First-principles data

Compound; Space group; System; Method; Remark; Result
non-crystalline In–Ga–Zn oxide with [In]:[Ga]:[Zn] = 5:1:6; -; "In atom (bonded to 5 O; to 6 O without the defect; 2.83 Å from the defect) at interstitial H (charge -1; as H on metal; nearest metals In at 1.9 Å, In at 1.9 Å, In at 2.8 Å, Zn at 3.0 Å and Zn at 3.2 Å)"; r²SCAN; "such values missed their lab check, which had only other elements; a learned potential made the glass; usually not the lowest form at this charge"; "¹¹⁵In C_Q 239 MHz; quadrupole asymmetry parameter η 0.71"
rutile TiO2 with 2 Ga_Ti and 1 V_O per 8-f.u. cell; -; fully strained single-domain (110) epilayer on MoO2, lowest-energy configuration sampled, SG P1, axes as in ideal rutile, a ≤ b, at 0 K and constant strain; GGA-PBEsol; "the same calculation in r2SCAN+rVV10 missed its lab check; for one orientation of the dopants; the cell is polar, so this may be a frozen ferroelectric's response; undoped rutile TiO2 comes out much too soft"; "minimum principal static relative permittivity 31.2; intermediate principal static relative permittivity 36.3; largest principal static dielectric constant 72.0"
Si (elemental silicon); Fd-3m; ordered alloy formed by replacing 1 out of every 16 Si atoms with Zn, neutral Si15Zn supercell, space group F-43m, uniaxial tension along [111], all other stress components relaxed; r²SCAN; -; "length of the most stretched Si–Si bond at 12.5% tensile strain 2.597 Å; length of the most stretched Si–Si bond at 15% tensile strain 2.669 Å; length of the most stretched Si–Si bond at 17.5% tensile strain 2.755 Å; length of the most stretched Si–Si bond at 20% tensile strain 2.868 Å; length of the most stretched Si–Si bond at 22.5% tensile strain 3.004 Å"
(110) surface of molybdenum with a 2×1 superstructure of oxygen in threefold hollows at half-monolayer coverage; -; "surface Mo atom (bonded to O and 10 Mo, and to 2 C of the adsorbate; 0.9 Å below the adsorbate-free surface's top heavy atom) beside intact adsorbed tricarbonyl(1,3-cyclohexadiene)ruthenium, adsorption density 0.89 nm⁻²"; r2SCAN on r2SCAN+rVV10 geometries; at best metastable, as a reacted form is lower; "ground-state Bader charge of Mo 0.77 e; Bader charge of Mo with the core hole (hole charge included) 0.30 e"
α-trisilicon tetranitride; -; P interstitial; r2SCAN with HSE06 band edges; "a lower state may be missing; an unsure finite-size correction; the host's gap may be too narrow"; "trap level E_t − E_v (2+/3+) 0.67 eV; trap depth E_c − E_t (2+/3+) 5.46 eV"
Ti-site Pt in amorphous TiN; -; site-averaged; RPBE on r2SCAN geometries; "not checked against measurements; a learned potential made the glass"; ΔE_sub, reference: bulk Pt, bulk Ti 2.98 eV
N2 adsorbed on the clean Ti(0001) surface; -; molecular adsorbate, areal density 0.84 nm⁻²; r2SCAN+rVV10; "the slab's magnetism is unchecked; the slab's magnetism is probably much exaggerated; some Bader basins are ill defined"; net charge of the adsorbed species by Bader partitioning -2.00 e
surface obtained from bare rutile SnO2(110) by removing 2.3 O per nm² and incorporating 2 Cl for every O lost; -; A = 1.29 nm² per surface cell; r2SCAN+rVV10; sensitive to the slab's thickness; "mean Bader charge before modification of surface Sn bonded to 1 Cl of the added atoms 2.55 e; mean net atomic charge (Bader) after modification, surface Sn with 1 added Cl neighbours 2.53 e; average initial length of the Sn–O back bonds left unbroken by the modification, for surface Sn atoms that bond to 1 added Cl 2.081 Å; average length of the unbroken Sn–O back bonds after surface modification, for surface Sn atoms with 1 added Cl attached 2.068 Å"
Sn_Al at the (101)[010] symmetric tilt grain boundary in θ-CuAl2; -; A = 0.92 nm² per solute; GGA-PBEsol; "not checked against measurements; a lower structure of the clean boundary exists"; Rice-Wang embrittlement energy per solute atom, signed negative for embrittlers and positive for cohesion enhancers, solute not redistributed after cleavage -0.43 eV
first transition state in the aqueous cleavage of the Si-H bond of SiH(SiH3)2-H (a cluster model of silicon) by OH⁻; -; "2 further explicit waters, etchant at 1 mol/L, associative path; at this point: Si-O forms"; ωB97M-V/SMD//B3LYP-D4; -; "bond order (Wiberg) of the Si–H linkage to the departing fragment 0.94; IAO partial charge of the central Si 0.29 e; IAO charge on the leaving H -0.14 e; WBI of the forming Si–O bond 0.17"
non-crystalline In–Ga–Zn oxide with [In]:[Ga]:[Zn] = 2:2:1; -; "Ga atom (neighbours O at 1.82, 1.83, 1.85 and 1.96 Å; nearest metal Zn at 2.89 Å; 2.39 Å from the defect) at interstitial H (charge +1; as a hydroxyl; nearest metals Ga at 2.4 Å, Ga at 2.4 Å, In at 2.9 Å, In at 3.1 Å and Ga at 3.1 Å)"; LAK on r2SCAN geometries; "such values missed their lab check; a learned potential made the glass"; "⁷¹Ga quadrupole coupling constant (C_Q) 26.5 MHz; quadrupole asymmetry parameter η 0.34"
hexagonal LuCd2; P6/mmm; r²SCAN geometry; r2SCAN + SOC; the lattice has imaginary phonons at 295 K in one or more functionals; "ballistic-limit conductance per cross-sectional area, current crossing the (0001) plane 0.817 ×10¹⁵ S/m²; ballistic-limit conductance per cross-sectional area, current crossing the (10-10) plane 0.583 ×10¹⁵ S/m²; ballistic-limit conductance per cross-sectional area, current crossing the (11-20) plane 0.601 ×10¹⁵ S/m²; ballistic-limit conductance per cross-sectional area, current crossing the (10-11) plane 0.790 ×10¹⁵ S/m²"
bare Ru(0001) versus amorphous Si3N4 with 4.3 NH2 and 4.3 NH per nm²; -; "initial uptake of tetrakis(dimethylamido)titanium after the inhibitor aniline (100 Pa; a full layer wherever it stays), at 10 Pa precursor"; transition-state theory on optB88-vdW//r2SCAN+rVV10 (no better than guessing on published processes); "r2SCAN+rVV10 missed its lab check on sticking probabilities; first steps on ideal surfaces, not a film's selectivity; one patch of a glass that a learned potential made; the slab has a lower form; this approach missed its lab check on selectivity; uptake on Ru(0001) may be too high"; "log10 uptake rate on Ru(0001) minus log10 uptake rate on Si3N4 at 150 °C -3.3; log10 uptake rate on Ru(0001) minus log10 uptake rate on Si3N4 at 250 °C -3.2; log10 uptake rate on Ru(0001) minus log10 uptake rate on Si3N4 at 350 °C -3.1"
wurtzite aluminium nitride; -; C on the N site, RTA solution at 300 K, charge-neutral centers with 1 unpaired electron, N_def = 1×10^20 cm^-3; PBEsol (partly with r2SCAN force constants) + T-matrix and Boltzmann transport; "the same calculation in r2SCAN missed its lab check; leaves out scattering by the defect's spin or reorientation; from a small supercell, whose images affect the defect strongly; rough, as a distortion around the defect is nearly unstable; the force constants are rough; sensitive to a small gap between the defect's levels"; "frequency at which the cumulative κ_L reaches 50% of its total 7.7 THz; phonon mean free path ℓ at which the normalised accumulated κ is 50% 45 nm"
amorphous InGaZnO4 (cooled at 3 K/ps); -; "Ga atom (bonded to 5 O; to 6 O without the defect; 2.21 Å from the defect) at an O vacancy holding one H (charge +1; as H on metal; the missing O was bonded to 2 In, 1 Ga and 1 Zn; nearest metals In at 2.1 Å, Zn at 2.2 Å, Ga at 2.2 Å, In at 2.8 Å and Ga at 3.3 Å)"; HSE06 on r2SCAN geometries; "such values missed their lab check; a learned potential made the glass; includes a lasting rearrangement of the glass"; ⁷¹Ga quadrupole coupling constant (C_Q) -14.1 MHz
the gas-phase protolysis SiHCl3 + H2O2 → SiHCl2OOH + HCl; -; -; r2SCAN-D4//ωB97X-D3(BJ); -; ΔH_r(T = 298 K) -7.0 kJ mol⁻¹
CoH(PF3)4/CoAl(110) with mixed Al/Co termination; -; -; optB88-vdW//rev-vdW-DF2; the same calculation in rev-vdW-DF2 missed its lab check; "surface binding energy of the adsorbate, E_b (negative if bound) -0.72 eV; ΔE_form (ref. Co(s), HF(g), PH3(g), H2(g)) -8.93 eV"
methylated amorphous SiO2 (a model of SiOCH), with 2.8 Si-CH3 and 1.4 OH per nm²; -; "Si2Cl6 adsorbed on a full inhibitor layer of (dimethylamino)trimethylsilane (bound by SiMe3(NMe2) + H* → SiC3H9* + C2H7N; 0.7 per nm²), 1.45 nm² cell"; optB88-vdW//r2SCAN+rVV10; "not checked against measurements; one patch of a glass that a learned potential made; the slab may have a lower form"; non-dissociative adsorption energy (negative if bound) -0.72 eV
non-polar orthorhombic (Pbcn) HfO2 with Ce on 12.5% of the cation sites, with the dopants filling adjacent cation planes in turn, normal to the polar phase's c axis; -; stress-free, Hf28Ce4O64 cell; HSE06 on r2SCAN+rVV10 geometries; not checked against measurements; E − E_Pca2_1 2.9 meV per formula unit
bare (100) face of silicon (asymmetric dimers, p(2×2) periodicity) versus noncrystalline Al2O3 carrying 7.2 OH groups per square nanometre; -; initial uptake of AsH3 with no inhibitor, at 10 Pa precursor; transition-state theory on r2SCAN+rVV10 (no better than guessing on published processes); "this method missed its lab check on sticking probabilities; first steps on ideal surfaces, not a film's selectivity; one patch of a glass that a learned potential made; the limits are for a further step that takes 1 s or no time; the slab has a lower form; this approach missed its lab check on selectivity; uptake on Al2O3 may be too low"; "log10 relative uptake rate (bare Si vs. Al2O3, 400 °C, lower limit) 9.3; log10 relative uptake rate (bare Si vs. Al2O3, 500 °C, lower limit) 7.5; log10 relative uptake rate (bare Si vs. Al2O3, 600 °C, lower limit) 5.2; log₁₀ of the bare Si to Al2O3 uptake-rate ratio at 400 °C (upper limit) 16.5; log₁₀ of the bare Si to Al2O3 uptake-rate ratio at 500 °C (upper limit) 15.5; log₁₀ of the bare Si to Al2O3 uptake-rate ratio at 600 °C (upper limit) 16.1"
fivefold site of GaF3(01-12); -; reaction Ga(OCH3)2* + F* + Si(CH3)3(OCH3)(g) → Ga(OCH3)3* + SiF(CH3)3(g) at a top Ga atom (originally bonded to 5 F), A = 2.01 nm² per surface cell; HSE06-D3(BJ)//r2SCAN+rVV10; "not checked against measurements; a state may be metastable"; ΔE of ligand uptake 0.14 eV
Rh(CO)2 + HCl abstraction channel of the gas-phase H + RhCl(CO)2 reaction; -; -; PW6B95-D3(BJ)//ωB97X-D3(BJ); "the same calculation in ωB97M-V missed its lab check on activation energies; the saddle lies below the separated products; part of the path wasn't followed, so the barrier may be higher"; transition-state enthalpy at 298 K (relative to the separated reactants, doublet path) -113.0 kJ/mol
amorphous oxide of In and Ga in the atomic ratio 1:1; -; O atom (bonded to 2 In and 1 Ga at 1.87 to 2.09 Å), undefected host, quenched structure no. 3; r2SCAN with semicore states; "such values missed their lab check; a learned potential made the glass"; C_Q(¹⁷O) 3.12 MHz
first intermediate in the aqueous cleavage of the Si-As bond of Si(OH)3-AsH2 (a cluster model of arsenic-doped silicon) by water; -; "3 further explicit waters, in pure water, associative path; at this point: adduct"; ωB97M-V/SMD//B3LYP-D4; -; "bond order (Wiberg) of the Si–As linkage to the departing fragment 0.89; IAO partial charge of the central Si 1.58 e; IAO charge on the leaving As -0.13 e"